## Ir(111)-(2×2)-O (θ = 1/4, fcc sites), N atom (in N2; bonded to N, and to Ir of the surface) of reacted N2O (split into N2 (on Ir) and O (on Ir)), at a coverage of 0.98/nm²
r2SCAN ΔSCF on r2SCAN+rVV10 geometries results
remark: not checked against measurements; other products may be lower
N 1s binding energy plus the adsorbate-free surface's work function, minus the same level's binding energy for N bonded to N in gas-phase N₂O: -2.21 eV
initial-state component of the N 1s binding-energy shift with respect to N bonded to one other N in the free N₂O molecule (vacuum-referenced by adding the adsorbate-free surface's work function): 1.96 eV
ΔBE_final-state(N 1s) relative to N bonded to N in N₂O(g) after adding Φ of the adsorbate-free surface: -4.17 eV

## wurtzite AlN (P63mc), Tc on Al's site, charge 0, atom: N with 4 Al at 1.91 to 1.95 Å, 2.6 Å from the defect
r2SCAN ΔSCF results
remark: such values missed their lab check
N 1s core-level shift relative to the perfect crystal: 0.36 eV
initial-state contribution to the N 1s core-level shift relative to the perfect crystal: 0.58 eV
final-state contribution to the N 1s core-level shift relative to the perfect crystal: -0.22 eV

## (101) surface of α-cristobalite SiO₂ with a single-silanol density of 4.9 nm⁻², N atom (in a molecule with no bond to the surface; bonded to H, C and Si; accepting an H bond from O, donating an H bond to O; one of 2 alike) of intact adsorbed SiH2(NHtBu)2, at a coverage of 0.61/nm²
PBEsol ΔSCF on r2SCAN+rVV10 geometries results
remark: not checked against measurements
core-level N 1s binding-energy shift (relative to N bonded to H, C and Si in gaseous SiH2(NHtBu)2): 0.60 eV

## (0001)-oriented β-Si₃N₄ with surface concentrations of 6.0 × 10¹⁴ NH₂/cm² and 6.0 × 10¹⁴ NH/cm², N atom (in C12H30HfN3; bonded to 2 C and Hf; accepting an H bond from N; one of 3 alike) of the adsorbed product of the step N-H* + Hf(NEt2)4 → N-Hf(NEt2)3* + HNEt2, at a coverage of 0.67/nm²
PBEsol ΔSCF on r2SCAN+rVV10 geometries results
remark: not checked against measurements; the product may have lower forms
core-level N 1s binding-energy shift (relative to N bonded to 2 C and Hf in gaseous Hf(NEt2)4): -1.24 eV

## Ru(0001)-p(2×2)-O (θ = 1/4, hcp sites), N atom (bonded to 2 C and Si) of intact adsorbed SiMe3(NMe2), at a coverage of 0.99/nm²
PBEsol ΔSCF on r2SCAN+rVV10 geometries results
remark: not checked against measurements
N 1s binding energy plus the adsorbate-free surface's work function, minus the 1s binding energy of N bonded to 2 C and one Si in gas-phase Me3SiNMe2: -0.11 eV

## SiO₂/Si₃N₄ stack, N atom (bonded to 3 Si at 1.71 to 1.77 Å; 1.7 Å from the defect's centre; 5.0 Å into the amorphous Si3N4 from the interface) at a Si dangling bond (backed by three N) (charge +1; 6.4 Å into the amorphous Si3N4 from the interface) in a stack
r2SCAN ΔSCF on HSE06 geometries results
remark: atoms' shifts narrowly missed their lab check; one small model of the interface
N 1s core-level shift with respect to the mean binding energy in the interior of a-Si₃N₄ without the defect: 1.08 eV

## hydroxylated (1̄11) face of monoclinic-phase HfO₂ bearing 2.3 terminal and 2.3 bridging OH groups per square nanometer, N atom (in C3H9HfNO; bonded to 2 C and Hf) of the adsorbed product of the step (O)2Hf(NEtMe)2* + H2O → (O)2Hf(NEtMe)(OH)* + HNEtMe (earlier: Hf(NEtMe)4 binds at O-H and loses NEtMe as HNEtMe, then the grafted group loses NEtMe as HNEtMe to another O-H), at a coverage of 0.76/nm²
HSE06 ΔSCF on r2SCAN+rVV10 geometries results
remark: not checked against measurements; the product may have lower forms
N 1s CLS (reference: N bound to 2 C and 1 Hf in gas-phase TEMAHf): -0.08 eV

## GaN, F_N-Ge_Ga associate, charge +1, atom: N with 3 Ga at 1.94 to 1.97 Å and 1 Ge at 1.98 Å, 2.0 Å from the defect
PBEsol ΔSCF on r2SCAN geometries results
remark: such values missed their lab check
N 1s core-level shift relative to the perfect crystal: 0.35 eV

## bare α-Al2O3(0001), N atom (bonded to 2 C and Zr) of intact adsorbed Zr(NMe2)4, coverage 0.73 per nm²
PBEsol ΔSCF on r2SCAN+rVV10 geometries results
remark: not checked against measurements
N 1s CLS (reference: N coordinated to 2 C and 1 Zr in a free Zr(NMe2)4 molecule): -0.02 eV